First-principles data

Q: What does TASK give for monoclinic Ca2WO5 [C2, #5]?
A: The theoretical bandgap is 4.41 eV.

Q: What does DFT-HSE06 give for rhombohedral B3GaAlSb5 [R3m, #160]?
A: The theoretical bandgap is 0.32 eV.

Task: estimate the DFT-r2SCAN result for rhombohedral Si3SnO6 [R-3m, #166].
Answer: bulk modulus B0 138 GPa

Q: What does DFT-r2SCAN give for monoclinic Cs5HBr2F2 [C2/m, #12]?
A: The highest zone-center phonon frequency of the computed cell is 582.1 1/cm.

Task: estimate the DFT-r2SCAN result for orthorhombic MgCN2 [Pnma, #62] (P = 3 GPa).
Answer: longest N–X distance (X = first-shell neighbor) 1.228 Å and relative volume change -3.031 %

Q: What does r2SCAN+SOC give for hexagonal Hf2BiN [P63/mmc, #194]?
A: The theoretical bandgap is 0.00 eV.

Q: What does PET-MAD-S 1.6+D3(BJ) (machine-learned potential) give for triclinic HgGaBr4 [P-1, #2] (P = 6 GPa)?
A: The minimum optical phonon frequency ω_min at the Γ point (imaginary modes negative) is 27.00 1/cm.

Q: What does DFT-PBEsol give for orthorhombic Ir2AgZn4 [Cmmm, #65]?
A: The heat of formation is -0.17 eV atom⁻¹.